DFT results

According to DFT-r2SCAN, LuCo4B4 (space group #137) has a formation enthalpy of -0.44 eV atom⁻¹.